DFT results

rock-salt SnP in Fm-3m
functional: the Boltzmann equation for a metal (r2SCAN, scaled by Ziman's formula, with PBEsol's spin-orbit correction)
Ziman resistivity ρe-ph at T = 77 K (r²SCAN plus SOC correction, if any): 1.16 micro-ohm cm

platinum digermanide in Pnnm
functional: the Boltzmann equation for a metal (r2SCAN, scaled by Ziman's formula, with PBEsol's spin-orbit correction)
Ziman resistivity ρe-ph at T = 77 K (r²SCAN plus SOC correction, if any): 5.49 micro-ohm cm

PtSn4 in Ccce
functional: the Boltzmann equation for a metal (r2SCAN, scaled by Ziman's formula, with PBEsol's spin-orbit correction)
Ziman resistivity ρe-ph at T = 77 K (r²SCAN plus SOC correction, if any): 7.25 micro-ohm cm

Sn2Te3 in P-3m1
functional: the Boltzmann equation for a metal (r2SCAN, scaled by Ziman's formula, with PBEsol's spin-orbit correction)
Ziman resistivity ρe-ph at T = 77 K (r²SCAN plus SOC correction, if any): 15.71 micro-ohm cm

Ti2TaSi2 in P4/mbm
functional: the Boltzmann equation for a metal (r2SCAN, scaled by Ziman's formula, with PBEsol's spin-orbit correction)
Ziman resistivity ρe-ph at T = 77 K (r²SCAN plus SOC correction, if any): 1.80 micro-ohm cm

ordered Hf0.75Zr0.25N in R-3m, spin-orbit: if heavy
functional: the Boltzmann equation for a metal (r2SCAN, scaled by Ziman's formula, with PBEsol's spin-orbit correction)
Ziman resistivity ρe-ph at T = 77 K (r²SCAN plus SOC correction, if any): 2.48 micro-ohm cm

Pt3Se4 in R-3m
functional: the Boltzmann equation for a metal (r2SCAN, scaled by Ziman's formula, with PBEsol's spin-orbit correction)
Ziman resistivity ρe-ph at T = 77 K (r²SCAN plus SOC correction, if any): 6.29 micro-ohm cm

Zr10NiSnSb4 in I422
functional: the Boltzmann equation for a metal (r2SCAN, scaled by Ziman's formula, with PBEsol's spin-orbit correction)
Ziman resistivity ρe-ph at T = 77 K (r²SCAN plus SOC correction, if any): 17.20 micro-ohm cm

CdSn2As2 in R-3m
functional: the Boltzmann equation for a metal (r2SCAN, scaled by Ziman's formula, with PBEsol's spin-orbit correction)
Ziman resistivity ρe-ph at T = 77 K (r²SCAN plus SOC correction, if any): 4.62 micro-ohm cm

Ni5Cu2Sb in I4/mmm
functional: the Boltzmann equation for a metal (r2SCAN, scaled by Ziman's formula, with PBEsol's spin-orbit correction)
Ziman resistivity ρe-ph at T = 77 K (r²SCAN plus SOC correction, if any): 1.73 micro-ohm cm

Hf4C3N in R-3m
functional: the Boltzmann equation for a metal (r2SCAN, scaled by Ziman's formula, with PBEsol's spin-orbit correction)
Ziman resistivity ρe-ph at T = 77 K (r²SCAN plus SOC correction, if any): 1.19 micro-ohm cm

Hf3ZnO in Cmcm
functional: the Boltzmann equation for a metal (r2SCAN, scaled by Ziman's formula, with PBEsol's spin-orbit correction)
Ziman resistivity ρe-ph at T = 77 K (r²SCAN plus SOC correction, if any): 8.52 micro-ohm cm